Simulation summary

[HSE06 ΔSCF on r²SCAN+rVV10 geometries] Si(100)-p(2×2) (clean, buckled dimers), Cl atom (bonded to Si of the surface) of the adsorbed product of the step MoO2Cl2 → MoO2Cl* + Cl*, surface coverage 0.85 nm⁻² (remark: not checked against measurements; the product may have lower forms; less sure, as electrons probably drifted into a level that the hole pulls down): Cl 2p3/2 core-level shift (CLS) from the line of Cl bound to Mo in gas-phase MoO2Cl2 = -2.65 eV
[r²SCAN ΔSCF on r²SCAN+rVV10 geometries] clean Cu(111), Cl atom (bonded to Ga) of intact adsorbed GaCl, surface coverage 1.14 nm⁻² (remark: not checked against measurements): Cl 2p3/2 binding energy plus the adsorbate-free surface's work function minus the 2p3/2 binding energy of Cl bonded to Ga in gaseous GaCl = -1.58 eV, initial-state Cl 2p3/2 chemical shift referenced to Ga-bonded Cl in the free GaCl molecule, after adding the surface's pre-adsorption work function = 0.68 eV, Cl 2p3/2 BE shift due to final-state effects, referenced to Cl bound to Ga in GaCl vapor (WF of the adsorbate-free surface added to the BE) = -2.26 eV
[HSE06 ΔSCF on r²SCAN+rVV10 geometries] HfO2 (amorphous, 6.7 surface OH per nm²), Cl atom (bonded to Ta) of intact adsorbed TaCl5, surface coverage 0.84 nm⁻² (remark: not checked against measurements; one small patch, and a learned potential made the glass; a bond of the surface opens): shift in chlorine 2p3/2 binding energy from that of chlorine bonded to tantalum at a distance of 2.27 Å in TaCl5 vapour = -2.50 eV
[r²SCAN ΔSCF on r²SCAN+rVV10 geometries] (0001)-oriented β-Si3N4 with surface concentrations of 6.0 × 10¹⁴ OH/cm² and 6.0 × 10¹⁴ NH/cm², Cl atom (in Cl3Hf; bonded to Hf; one of 3 alike) of the adsorbed product of the step O-H* + HfCl4 → O-HfCl3* + HCl, surface coverage 0.67 nm⁻² (remark: not checked against measurements; the surface is metastable, as it has a lower form; the product may have lower forms): Cl 2p3/2 core-level shift (CLS) from the line of Cl bound to Hf in gas-phase HfCl4 = -0.66 eV, Cl 2p3/2 BE shift, initial-state part (reference: Cl bonded to Hf in gas-phase HfCl4) = 0.15 eV, final-state term of ΔBE(Cl 2p3/2) vs. gas-phase HfCl4 (reference Cl bonded to Hf) = -0.81 eV
[r²SCAN ΔSCF on r²SCAN+rVV10 geometries] clean Ru(0001), Cl atom (bonded to 3 Ru of the surface) of reacted AlMe2Cl (split into CH3Al (on Ru), CH3 (on Ru) and Cl (on Ru)), surface coverage 0.99 nm⁻² (remark: not checked against measurements; other products may be lower): core-level Cl 2p3/2 binding-energy shift (relative to Cl bonded to Al in gaseous AlMe2Cl, after adding the adsorbate-free surface's work function) = -1.42 eV, initial-state part of the Cl 2p3/2 shift (relative to Cl bonded to Al in gaseous AlMe2Cl, after adding the adsorbate-free surface's work function) = 2.07 eV, final-state (screening) part of the Cl 2p3/2 shift (relative to Cl bonded to Al in gaseous AlMe2Cl, after adding the adsorbate-free surface's work function) = -3.49 eV
[RPBE ΔSCF on r²SCAN+rVV10 geometries] bare Mo(110), Cl atom (in Cl3Ta; bonded to Ta, and to Mo of the surface) of reacted TaCl5 (split into Cl3Ta (on Mo) and 2 × Cl (on Mo)), coverage 0.89 per nm² (remark: not checked against measurements; other products may be lower): Cl 2p3/2 core-electron binding energy (CEBE) shift, with the work function of the surface without adsorbate added, vs. the mean CEBE of the inequivalent Cl atoms attached to Ta in an isolated TaCl5 molecule = -2.05 eV
[HSE06 ΔSCF on r²SCAN+rVV10 geometries] Si0.5Ge0.5(100) with OH and H coadsorbed at the Si and Ge sites, respectively, of every dimer, on alternate sides of the row, Cl atom (in Cl2HMoO2; bonded to Mo; accepting an H bond from O; one of 2 alike) of reacted MoO2Cl2 (split into Cl2MoO (on Ge and H) and O (on Ge and Si)), surface coverage 0.82 nm⁻² (remark: not checked against measurements; one random arrangement of the alloy; other products may be lower): Cl 2p3/2 core-level shift (CLS) from the line of Cl bound to Mo in gas-phase MoO2Cl2 = -4.16 eV
[HSE06 ΔSCF on r²SCAN+rVV10 geometries] α-cristobalite SiO2(101) with 4.9 single silanols per nm², Cl atom (in C10H10ClHf; bonded to Hf; accepting 2 H bonds from O) of the adsorbed product of the step O-H* + HfCp2Cl2 → O-Hf(C5H5)2Cl* + HCl, coverage 0.61 per nm² (remark: not checked against measurements; the product may have lower forms): core-level Cl 2p3/2 binding-energy shift (relative to Cl bonded to Hf in gaseous HfCp2Cl2) = 0.64 eV
[PBEsol ΔSCF on r²SCAN+rVV10 geometries] adsorbate-free β-Ga2O3(010), Cl atom (in Cl3Hf; bonded to Hf) of the adsorbed product of the step HfCl4 → HfCl3* + Cl*, surface coverage 0.73 nm⁻² (remark: not checked against measurements; the surface is metastable, as it has a lower form; the product may have lower forms): Cl 2p3/2 core-level shift (CLS) from the line of Cl bound to Hf in gas-phase HfCl4 = -0.94 eV
[RPBE ΔSCF on r²SCAN+rVV10 geometries] Ir(111), with a quarter layer of O in fcc hollows (2×2), Cl atom (in CH3Cl2Si; bonded to Si) of reacted SiMeCl3 (split into CH3Cl2Si (on Ir and O) and Cl (on Ir)), coverage 0.98 per nm² (remark: not checked against measurements; other products may be lower): core-level Cl 2p3/2 binding-energy shift (relative to Cl bonded to Si in gaseous SiMeCl3, after adding the adsorbate-free surface's work function) = -1.31 eV
[PBEsol ΔSCF on r²SCAN+rVV10 geometries] clean NiSi(010) (Pnma setting, b the shortest axis), Cl atom (in Cl2P; bonded to P) of reacted PCl3 (split into Cl2P (on Ni and Si) and Cl (on Si)), surface coverage 0.89 nm⁻² (remark: not checked against measurements; the thin slab distorts; the surface is metastable, as it has a lower form; other products may be lower): Cl 2p3/2 binding energy plus the adsorbate-free surface's work function minus the 2p3/2 binding energy of Cl bonded to P in gaseous PCl3 = -2.62 eV
[r²SCAN ΔSCF on r²SCAN+rVV10 geometries] clean (110)-oriented NiAl surface, Cl atom (bonded to Mo, and to Al of the surface; one of 2 alike) of intact adsorbed MoO2Cl2, surface coverage 1.08 nm⁻² (remark: not checked against measurements): Cl 2p3/2 binding energy plus the adsorbate-free surface's work function minus the 2p3/2 binding energy of Cl bonded to Mo in gaseous MoO2Cl2 = -3.23 eV, initial-state Cl 2p3/2 chemical shift referenced to Mo-bonded Cl in the free MoO2Cl2 molecule, after adding the surface's pre-adsorption work function = -0.79 eV, Cl 2p3/2 BE shift due to final-state effects, referenced to Cl bound to Mo in MoO2Cl2 vapor (WF of the adsorbate-free surface added to the BE) = -2.44 eV
[r²SCAN ΔSCF on r²SCAN+rVV10 geometries] surface-hydroxylated (0001) α-Al2O3 (areal density of bridging OH = 15.3 nm⁻²), Cl atom (in Cl5Si2; bonded to Si; accepting an H bond from O; Cl-Si 2.10 Å; one of 2 alike) of the adsorbed product of the step O-H* + Si2Cl6 → O-Si(SiCl3)Cl2* + HCl (SiCl3 = trichlorosilyl), surface coverage 0.73 nm⁻² (remark: not checked against measurements; the product may have lower forms): Cl 2p3/2 core-level shift (CLS) from the line of Cl bound to Si in gas-phase Si2Cl6 = -3.11 eV, Cl 2p3/2 BE shift, initial-state part (reference: Cl bonded to Si in gas-phase Si2Cl6) = -2.18 eV, final-state term of ΔBE(Cl 2p3/2) vs. gas-phase Si2Cl6 (reference Cl bonded to Si) = -0.93 eV
[PBEsol ΔSCF on r²SCAN+rVV10 geometries] pristine am-InGaZnO4 surface, Cl atom (bonded to B, and to Ga of the surface) of intact adsorbed BCl3, surface coverage 0.86 nm⁻² (remark: not checked against measurements; one small patch, and a learned potential made the glass; partly dissociated, with a bond stretched by over 18%; at best metastable, as a reacted form is lower): Cl 2p3/2 core-level shift (CLS) from the line of Cl bound to B in gas-phase BCl3 = -1.69 eV
[PBEsol ΔSCF on r²SCAN+rVV10 geometries] clean (100)-oriented MgO surface, Cl atom (bonded to Mo) of intact adsorbed MoO2Cl2, surface coverage 0.71 nm⁻² (remark: not checked against measurements; a bond of the surface opens; less sure, as electrons probably drifted into a level that the hole pulls down): Cl 2p3/2 core-level shift (CLS) from the line of Cl bound to Mo in gas-phase MoO2Cl2 = -3.36 eV
[PBEsol ΔSCF on r²SCAN+rVV10 geometries] clean (100)-oriented TiN surface, Cl atom (in Cl3Si; bonded to Si, and to Ti of the surface; one of 2 alike) of reacted SiCl4 (split into Cl3Si (on Ti) and Cl (on Ti)), surface coverage 0.86 nm⁻² (remark: not checked against measurements; other products may be lower): Cl 2p3/2 binding energy plus the adsorbate-free surface's work function minus the 2p3/2 binding energy of Cl bonded to Si in gaseous SiCl4 = -4.11 eV